Relaxed structures from a DFT study of atomic Cl adsorbed on Si-terminated Mo3Si(110) precovered with 11.8 N per nm²

They can include metastable forms and reference structures, such as a clean host or a free molecule. Learned potentials proposed many of the starting structures, and made any amorphous part.

A slab (ClMo48N16Si24), relaxed in rev-vdW-DF2 with the first 32 atoms held:
89
Lattice="11.9807 0 0 -3.9936 11.2955 0 0 0 22.5" pbc="T T F"
Si 5.99 0 6
Si 9.984 1.412 6
Si 1.997 2.824 6
Si 5.99 4.236 6
Si -1.997 5.648 6
Si 1.997 7.06 6
Si 5.99 8.472 6
Si -1.997 9.884 6
Mo 0.499 0.706 6.865
Mo 3.494 0.706 6.865
Mo -0.499 3.53 6.865
Mo 8.486 3.53 6.865
Mo 4.493 6.354 6.865
Mo 7.488 6.354 6.865
Mo 0.499 9.178 6.865
Mo 3.494 9.178 6.865
Mo 7.987 0.706 7.729
Mo 5.99 2.118 7.729
Mo 3.994 3.53 7.729
Mo 1.997 4.942 7.729
Mo 0 6.354 7.729
Mo -1.997 7.766 7.729
Mo 7.987 9.178 7.729
Mo 5.99 10.589 7.729
Mo 1.498 2.118 8.594
Mo 10.483 2.118 8.594
Mo 6.489 4.942 8.594
Mo 9.485 4.942 8.594
Mo 2.496 7.766 8.594
Mo 5.491 7.766 8.594
Mo -1.498 10.589 8.594
Mo 1.498 10.589 8.594
Si 3.988 1.439 9.414
Si 8.006 2.784 9.419
Si -0.005 4.267 9.42
Si 3.933 5.589 9.437
Si 4.053 9.899 9.4
Si 7.938 11.26 9.424
Si 7.985 7.061 9.452
Si -0.061 8.437 9.46
Mo 6.572 0.756 10.32
Mo 5.47 3.457 10.329
Mo 1.484 6.294 10.333
Mo 9.491 0.614 10.418
Mo -2.555 9.064 10.375
Mo 2.552 3.558 10.531
Mo -1.471 6.373 10.584
Mo 6.527 9.136 10.639
Mo 1.947 0.675 10.973
Mo -0.041 2.218 11.045
Mo 7.891 4.912 11.02
Mo 5.888 6.253 11.019
Mo 3.988 7.807 11.028
Mo 2.015 9.199 11.002
Mo 9.876 3.513 11.118
Mo 0.04 10.706 11.052
N 8.168 9.286 11.994
Mo 4.556 2.099 12.095
Mo 7.462 2.214 12.107
Mo 8.296 7.368 12.227
Mo -0.427 8.205 12.211
Mo 4.283 10.523 12.153
Mo 0.49 5.029 12.283
Mo 3.511 5.174 12.285
N -1.487 5.184 12.366
Mo 7.568 11.101 12.354
N 5.134 8.772 12.503
Si 2.03 7.196 12.734
N 3.034 3.217 12.839
Si 1.675 2.187 12.976
Si 6.378 4.537 13.062
N 4.318 0.085 13.245
N 1.542 0.442 13.209
N 7.939 5.395 13.203
N 5.278 5.901 13.17
N 1.478 8.781 13.2
Si 1.82 10.527 13.164
Si 10.693 2.039 13.321
N 0.187 3 13.258
N 9.279 2.972 13.264
Si 6.07 7.528 13.314
Si -1.218 10.537 13.254
N 6.06 2.899 13.445
N 7.282 0.058 13.515
N 1.897 5.64 13.545
Si 9.416 4.661 13.634
N -1.47 8.871 13.614
N 10.699 0.416 13.844
Cl 10.08 5.097 15.519

A slab (ClMo48N16Si24), relaxed in rev-vdW-DF2 with the first 32 atoms held:
89
Lattice="11.9807 0 0 -3.9936 11.2955 0 0 0 22.5" pbc="T T F"
Si 5.99 0 6
Si 9.984 1.412 6
Si 1.997 2.824 6
Si 5.99 4.236 6
Si -1.997 5.648 6
Si 1.997 7.06 6
Si 5.99 8.472 6
Si -1.997 9.884 6
Mo 0.499 0.706 6.865
Mo 3.494 0.706 6.865
Mo -0.499 3.53 6.865
Mo 8.486 3.53 6.865
Mo 4.493 6.354 6.865
Mo 7.488 6.354 6.865
Mo 0.499 9.178 6.865
Mo 3.494 9.178 6.865
Mo 7.987 0.706 7.729
Mo 5.99 2.118 7.729
Mo 3.994 3.53 7.729
Mo 1.997 4.942 7.729
Mo 0 6.354 7.729
Mo -1.997 7.766 7.729
Mo 7.987 9.178 7.729
Mo 5.99 10.589 7.729
Mo 1.498 2.118 8.594
Mo 10.483 2.118 8.594
Mo 6.489 4.942 8.594
Mo 9.485 4.942 8.594
Mo 2.496 7.766 8.594
Mo 5.491 7.766 8.594
Mo -1.498 10.589 8.594
Mo 1.498 10.589 8.594
Si 4.008 1.419 9.407
Si 0.031 4.255 9.399
Si 3.975 5.577 9.441
Si 7.965 7.089 9.435
Si -0.065 8.433 9.435
Si 4.01 9.925 9.431
Si 7.92 11.287 9.412
Si 8.008 2.809 9.458
Mo 6.54 0.771 10.322
Mo 1.548 6.247 10.305
Mo -2.594 9.078 10.341
Mo 9.46 0.686 10.436
Mo 5.519 3.42 10.425
Mo 2.663 3.491 10.523
Mo -1.448 6.389 10.501
Mo 6.416 9.215 10.689
Mo 1.945 0.61 10.94
Mo 7.947 5.011 11.029
Mo 5.906 6.276 11.022
Mo 1.938 9.127 11.026
Mo -0.005 2.225 11.058
Mo 9.99 3.619 11.111
Mo 3.974 7.824 11.058
Mo 0.004 10.625 11.054
N 8.117 9.407 11.946
Mo 7.711 2.476 12.187
Mo 0.594 4.98 12.226
Mo 8.325 7.518 12.229
Mo -0.499 8.101 12.15
Mo 4.116 10.647 12.188
Mo 3.625 5.062 12.255
N -1.357 5.295 12.336
N 6.664 0.821 12.362
Mo 7.485 11.186 12.365
Mo 5.008 2.082 12.488
N 5.047 8.9 12.549
Si 2.097 7.076 12.718
N 3.249 3.021 12.852
Si 1.771 2.149 12.964
Si 6.545 4.715 13.148
N 1.536 0.409 13.171
N 5.338 5.977 13.199
N 1.32 8.553 13.176
Si -1.284 10.43 13.211
N 0.321 11.187 13.232
Si 10.773 2.144 13.346
N 0.317 3.007 13.29
N 9.414 3.167 13.285
N 8.089 5.593 13.252
Si 6.046 7.65 13.262
Si 1.829 10.236 13.436
N 1.987 5.518 13.52
N -1.674 8.758 13.498
Si 9.569 4.862 13.641
N 6.367 3.085 13.671
N 10.627 0.521 13.863
Cl -1.667 5.266 15.5

A slab (ClMo48N16Si24), relaxed in rev-vdW-DF2 with the first 32 atoms held:
89
Lattice="11.9807 0 0 -3.9936 11.2955 0 0 0 22.5" pbc="T T F"
Si 5.99 0 6
Si 9.984 1.412 6
Si 1.997 2.824 6
Si 5.99 4.236 6
Si -1.997 5.648 6
Si 1.997 7.06 6
Si 5.99 8.472 6
Si -1.997 9.884 6
Mo 0.499 0.706 6.865
Mo 3.494 0.706 6.865
Mo -0.499 3.53 6.865
Mo 8.486 3.53 6.865
Mo 4.493 6.354 6.865
Mo 7.488 6.354 6.865
Mo 0.499 9.178 6.865
Mo 3.494 9.178 6.865
Mo 7.987 0.706 7.729
Mo 5.99 2.118 7.729
Mo 3.994 3.53 7.729
Mo 1.997 4.942 7.729
Mo 0 6.354 7.729
Mo -1.997 7.766 7.729
Mo 7.987 9.178 7.729
Mo 5.99 10.589 7.729
Mo 1.498 2.118 8.594
Mo 10.483 2.118 8.594
Mo 6.489 4.942 8.594
Mo 9.485 4.942 8.594
Mo 2.496 7.766 8.594
Mo 5.491 7.766 8.594
Mo -1.498 10.589 8.594
Mo 1.498 10.589 8.594
Si 3.993 1.458 9.412
Si 7.998 2.794 9.414
Si -0.001 4.262 9.415
Si 3.926 5.604 9.445
Si 7.981 7.068 9.425
Si 4.051 9.891 9.39
Si 7.95 11.248 9.428
Si -0.074 8.445 9.508
Mo 6.582 0.76 10.311
Mo 5.478 3.474 10.335
Mo 1.451 6.313 10.349
Mo 9.49 0.609 10.402
Mo -2.556 9.048 10.416
Mo 2.537 3.591 10.546
Mo -1.466 6.33 10.567
Mo 6.571 9.179 10.629
Mo 1.967 0.676 10.967
Mo -0.031 2.2 11.031
Mo 7.898 4.943 11.037
Mo 5.893 6.256 11.011
Mo 3.974 7.817 11.033
Mo 2.017 9.222 11.011
Mo 0.061 10.745 11.029
Mo 9.871 3.487 11.106
N 8.183 9.222 12.036
Mo 4.558 2.139 12.114
Mo 7.465 2.186 12.108
Mo 4.33 10.513 12.13
Mo 0.502 5.035 12.315
N -1.477 5.085 12.332
Mo 3.514 5.223 12.293
Mo 7.623 11.068 12.348
Mo 8.535 7.331 12.413
Mo -0.526 8.219 12.412
N 5.225 8.763 12.447
Si 1.996 7.254 12.747
N 3.034 3.256 12.835
Si 1.693 2.197 12.965
Si 6.375 4.528 13.063
Si 1.885 10.589 13.127
N 4.408 0.198 13.152
N 1.623 0.447 13.175
N 9.285 2.922 13.244
N 0.193 2.99 13.245
N 7.954 5.343 13.222
N 5.305 5.919 13.161
N 1.42 8.845 13.231
Si 10.711 2.009 13.298
Si 6.139 7.521 13.297
Si -1.083 10.566 13.343
N 7.347 0.142 13.465
N 6.048 2.903 13.463
N -1.909 7.571 13.467
Si 9.438 4.607 13.637
N 1.904 5.688 13.556
N 10.751 0.392 13.832
Cl 10.101 4.936 15.542

A slab (ClMo48N16Si24), relaxed in rev-vdW-DF2 with the first 32 atoms held:
89
Lattice="11.9807 0 0 -3.9936 11.2955 0 0 0 22.5" pbc="T T F"
Si 5.99 0 6
Si 9.984 1.412 6
Si 1.997 2.824 6
Si 5.99 4.236 6
Si -1.997 5.648 6
Si 1.997 7.06 6
Si 5.99 8.472 6
Si -1.997 9.884 6
Mo 0.499 0.706 6.865
Mo 3.494 0.706 6.865
Mo -0.499 3.53 6.865
Mo 8.486 3.53 6.865
Mo 4.493 6.354 6.865
Mo 7.488 6.354 6.865
Mo 0.499 9.178 6.865
Mo 3.494 9.178 6.865
Mo 7.987 0.706 7.729
Mo 5.99 2.118 7.729
Mo 3.994 3.53 7.729
Mo 1.997 4.942 7.729
Mo 0 6.354 7.729
Mo -1.997 7.766 7.729
Mo 7.987 9.178 7.729
Mo 5.99 10.589 7.729
Mo 1.498 2.118 8.594
Mo 10.483 2.118 8.594
Mo 6.489 4.942 8.594
Mo 9.485 4.942 8.594
Mo 2.496 7.766 8.594
Mo 5.491 7.766 8.594
Mo -1.498 10.589 8.594
Mo 1.498 10.589 8.594
Si 4.014 1.46 9.412
Si 7.98 2.765 9.397
Si 3.935 5.638 9.442
Si 7.982 7.063 9.401
Si -0.019 8.458 9.45
Si 4.062 9.901 9.387
Si 7.976 11.264 9.407
Si -0.007 4.289 9.473
Mo 6.581 0.731 10.322
Mo 5.522 3.456 10.322
Mo 9.511 0.591 10.373
Mo 2.527 3.549 10.462
Mo -1.393 6.36 10.53
Mo 1.463 6.352 10.528
Mo -2.484 9.016 10.517
Mo 6.643 9.187 10.485
Mo 1.934 0.679 10.961
Mo 7.891 4.908 11.025
Mo 4.059 7.899 11.008
Mo 2.006 9.273 10.986
Mo 0.028 10.755 11.035
Mo -0.049 2.21 11.056
Mo 9.812 3.428 11.062
Mo 5.894 6.313 11.08
Mo 3.504 5.149 12.031
N -2.132 7.488 12.001
N 8.14 9.324 11.976
Mo 4.561 2.174 12.133
Mo 4.373 10.493 12.1
Mo 7.477 2.008 12.187
Mo 0.182 4.827 12.179
Mo -0.349 8.335 12.181
Mo 7.507 11.09 12.324
Mo 7.872 7.454 12.551
N 1.769 6.089 12.804
N 3.003 3.251 12.887
Si 2.48 7.662 12.948
Si 1.684 2.178 12.991
Si 6.425 4.42 13.043
N 1.574 0.426 13.142
Si 1.874 10.744 13.091
N 4.335 0.233 13.153
Si 9.524 4.657 13.175
N 7.966 5.361 13.232
N 5.178 5.634 13.209
N 1.418 9.009 13.182
Si 10.662 1.995 13.349
N 0.158 2.938 13.255
N 9.272 2.948 13.316
N 4.066 8.307 13.306
Si 5.448 7.338 13.442
Si -1.132 10.527 13.357
N 7.355 0.208 13.458
N 6.041 2.821 13.49
N 10.64 0.373 13.84
N 6.929 7.839 14.072
Cl -1.041 5.592 14.48

A slab (Mo48N16Si24), relaxed in rev-vdW-DF2 with the first 32 atoms held:
88
Lattice="11.9807 0 0 -3.9936 11.2955 0 0 0 22.5" pbc="T T F"
Si 5.99 0 6
Si 9.984 1.412 6
Si 1.997 2.824 6
Si 5.99 4.236 6
Si -1.997 5.648 6
Si 1.997 7.06 6
Si 5.99 8.472 6
Si -1.997 9.884 6
Mo 0.499 0.706 6.865
Mo 3.494 0.706 6.865
Mo -0.499 3.53 6.865
Mo 8.486 3.53 6.865
Mo 4.493 6.354 6.865
Mo 7.488 6.354 6.865
Mo 0.499 9.178 6.865
Mo 3.494 9.178 6.865
Mo 7.987 0.706 7.729
Mo 5.99 2.118 7.729
Mo 3.994 3.53 7.729
Mo 1.997 4.942 7.729
Mo 0 6.354 7.729
Mo -1.997 7.766 7.729
Mo 7.987 9.178 7.729
Mo 5.99 10.589 7.729
Mo 1.498 2.118 8.594
Mo 10.483 2.118 8.594
Mo 6.489 4.942 8.594
Mo 9.485 4.942 8.594
Mo 2.496 7.766 8.594
Mo 5.491 7.766 8.594
Mo -1.498 10.589 8.594
Mo 1.498 10.589 8.594
Si 4.007 1.42 9.412
Si 0.03 4.253 9.393
Si 3.973 5.579 9.444
Si 7.964 7.088 9.433
Si -0.061 8.438 9.43
Si 4.008 9.923 9.432
Si 7.919 11.289 9.412
Si 8.008 2.808 9.462
Mo 6.537 0.769 10.324
Mo 1.541 6.248 10.308
Mo -2.591 9.075 10.338
Mo 9.452 0.68 10.429
Mo 5.522 3.421 10.425
Mo 2.655 3.495 10.525
Mo -1.443 6.386 10.485
Mo 6.421 9.21 10.686
Mo 1.939 0.609 10.94
Mo 7.951 5.021 11.032
Mo 5.907 6.273 11.022
Mo 1.938 9.126 11.026
Mo -0.015 2.231 11.056
Mo 9.982 3.645 11.139
Mo 3.976 7.824 11.06
Mo 0.002 10.624 11.059
N 8.114 9.413 11.944
Mo -0.501 8.088 12.143
Mo 7.698 2.474 12.187
Mo 0.59 4.983 12.234
Mo 4.118 10.65 12.194
Mo 3.628 5.061 12.259
N -1.35 5.279 12.308
Mo 8.372 7.534 12.255
N 6.653 0.817 12.366
Mo 7.469 11.19 12.357
Mo 4.986 2.078 12.474
N 5.057 8.9 12.545
Si 2.098 7.075 12.721
N 3.231 3.021 12.843
Si 1.757 2.139 12.966
N 1.521 0.398 13.169
N 9.397 3.179 13.23
Si 6.563 4.728 13.163
N 8.109 5.591 13.204
N 5.348 5.984 13.197
N 1.314 8.549 13.176
Si -1.306 10.41 13.205
N 0.3 11.17 13.237
Si 10.75 2.152 13.34
N 0.306 3.001 13.29
Si 6.066 7.655 13.262
Si 1.819 10.234 13.433
N 1.986 5.521 13.526
N -1.707 8.733 13.479
N 6.359 3.09 13.655
Si 9.622 4.906 13.79
N 10.6 0.524 13.851
